DFT-PBEsol run on orthorhombic Sc₃Mn₂PtGe₃ (Amm2), ferromagnetic order finished: average DOS within approximately ±0.2 eV of the Fermi level = 0.650 states/eV per atom, spin polarisation in the vicinity of the Fermi level = -27.79 %, highest spin magnetic moment among all atomic sites = 2.013 μB
r2SCAN+D3(BJ) run on hexagonal niobium disulfide (NbS₂) (P6̄m2) finished: average DOS within approximately ±0.2 eV of the Fermi level = 0.875 states/eV per atom, mean Fermi velocity ⟨vF⟩ = 2.356 10⁵ m/s
DFT-PBEsol run on Ir3Co4Ag (Cm) finished: average DOS within approximately ±0.2 eV of the Fermi level = 1.032 states/eV per atom, spin polarisation in the vicinity of the Fermi level = -24.38 %, highest spin magnetic moment among all atomic sites = 1.776 μB
DFT (LDA) run on rhombohedral Pb₅GeSn₄ (R3m) finished: average DOS within approximately ±0.2 eV of the Fermi level = 0.204 states/eV per atom
mBEEF run on YZnAl4 (F-43m), on the lattice of YMgAl4 finished: average DOS within approximately ±0.2 eV of the Fermi level = 0.610 states/eV per atom
DFT-PBEsol run on cubic Cr₃Ni (Pm3̄n) finished: average DOS within approximately ±0.2 eV of the Fermi level = 1.443 states/eV per atom
DFT-PBEsol run on tetragonal Sc₃CoCu₂ (P4/mmm) finished: average DOS within approximately ±0.2 eV of the Fermi level = 0.741 states/eV per atom, spin polarisation in the vicinity of the Fermi level = -3.01 %, highest spin magnetic moment among all atomic sites = 0.376 μB, magnetocrystalline anisotropy energy (positive for an easy axis) = 0.002 meV atom⁻¹, magneto-crystalline anisotropy energy (MAE) per volume (positive values favour an easy axis) = 0.021 MJ/m³, orbital magnetic moment of the most magnetic element = 0.026 μB
DFT-PBEsol run on tetragonal Ba₂SrRuS₆ (I4/m) (remark: doubtful: the average over energy may be far from the value at the Fermi level itself, and can even change the other way) finished: average DOS within approximately ±0.2 eV of the Fermi level = 0.555 states/eV per atom
HSE12 run on HfMoS2Te2 (P-6m2) finished: average DOS within approximately ±0.2 eV of the Fermi level = 0.383 states/eV per atom
DFT-r2SCAN run on tetragonal HfNbRuNi (P4mm) (remark: doubtful) finished: average DOS within approximately ±0.2 eV of the Fermi level = 0.920 states/eV per atom
DFT-r2SCAN run on orthorhombic In₄N₂PSb (Amm2) finished: average DOS within approximately ±0.2 eV of the Fermi level = 0.142 states/eV per atom
WC run on ruthenium (Ru), -0.75% uniaxial strain parallel to [112̄0] finished: average DOS within approximately ±0.2 eV of the Fermi level = 0.809 states/eV per atom, mean Fermi velocity ⟨vF⟩ = 6.502 10⁵ m/s, strain energy = 1.313 meV atom⁻¹, axial stress under uniaxial loading (tensile positive) = -4.080 GPa
r2SCAN+D3(BJ)-ATM+SOC run on orthorhombic Zr₃Nb₃Ir₂ (Pmm2), in the Ti₃Nb₃Ir₂ lattice finished: average DOS within approximately ±0.2 eV of the Fermi level = 0.678 states/eV per atom
DFT-HSE06 run on tetragonal Hf₅Zn₂Al (I4/mmm), in the Ti₅Zn₂Al lattice finished: average DOS within approximately ±0.2 eV of the Fermi level = 0.578 states/eV per atom
DFT-HSE06 run on Pd4In (Imma), on the lattice of Au4In finished: average DOS within approximately ±0.2 eV of the Fermi level = 0.564 states/eV per atom
DFT (LDA) run on cubic W₃Sn (Pm3̄n) finished: average DOS within approximately ±0.2 eV of the Fermi level = 0.503 states/eV per atom
HSE12s run on Sr2CdGeN (P21/m) finished: average DOS within approximately ±0.2 eV of the Fermi level = 0.383 states/eV per atom
DFT-PBEsol run on ε-Ti2N (P42/mnm), +2.4% biaxial strain in the (100) plane finished: average DOS within approximately ±0.2 eV of the Fermi level = 0.504 states/eV per atom, strain energy = 15.50 meV atom⁻¹, mean in-plane stress (negative in compression) = 8.549 GPa
DFT-PBEsol run on B2 TiRu, +1.5% uniaxial strain parallel to [111] finished: average DOS within approximately ±0.2 eV of the Fermi level = 0.253 states/eV per atom, mean Fermi velocity ⟨vF⟩ = 7.300 10⁵ m/s, strain energy = 2.126 meV atom⁻¹, axial stress under uniaxial loading (tensile positive) = 3.464 GPa
SCAN+rVV10 run on tetragonal Co₂Ag₃Al₃ (P4/mmm), under an applied pressure of 10 GPa finished: average DOS within approximately ±0.2 eV of the Fermi level = 0.325 states/eV per atom, spin polarisation in the vicinity of the Fermi level = -9.91 %, highest spin magnetic moment among all atomic sites = 1.114 μB
DFT-r2SCAN run on hexagonal LuGa₂ (P6/mmm) finished: average DOS within approximately ±0.2 eV of the Fermi level = 0.322 states/eV per atom, mean Fermi velocity ⟨vF⟩ = 7.896 10⁵ m/s
DFT-r2SCAN run on trigonal Y₂Pt₄In₃ (P3̄m1) finished: average DOS within approximately ±0.2 eV of the Fermi level = 0.443 states/eV per atom
vdW-DF-C09 run on trigonal HfMoCN (P3m1) finished: average DOS within approximately ±0.2 eV of the Fermi level = 0.380 states/eV per atom
DFT-PBEsol run on tetragonal NbMo₈ (I4/mmm), -0.5% biaxial strain parallel to (001) finished: average DOS within approximately ±0.2 eV of the Fermi level = 0.563 states/eV per atom, strain energy = 1.283 meV atom⁻¹, mean in-plane stress (negative in compression) = -2.700 GPa